According to LDA, trigonal PbSi2 (P3m1) (remark: doubtful: it includes the strain energy of another functional's geometry) has a formation energy per atom of 0.31 eV atom⁻¹.
At the PBEsol level, tetragonal Ni2CuSn (P4/mmm) shows a near-Fermi-level density of states (DOS, window half-width ≈ 0.2 eV) of 0.544 states/eV per atom, an average vF of 4.704 10⁵ m/s, a Voigt–Reuss–Hill shear modulus of 67.79 GPa, a Young's modulus (Voigt–Reuss–Hill average) of 179.8 GPa, a C11 of 239.9 GPa and a C12 of 129.6 GPa.
At the MACE-MPA-0+D3(BJ) (machine-learned potential) level, rhombohedral LaAlS3 (R-3c) (remark: doubtful: the cell is unstable against strain in DFT) shows a Voigt–Reuss–Hill shear modulus of 33.32 GPa, a Young's modulus (Voigt–Reuss–Hill average) of 90.08 GPa, a C11 of 157.2 GPa, a C12 of 98.03 GPa, a C13 of 67.72 GPa and a C33 of 139.5 GPa.
At the CHGNet 0.3.0 (machine-learned potential) level, BaEuAg2Cu2Ge4 (C222) (-1% uniaxial strain along [001]) shows a volume of 20.9 Å³/atom.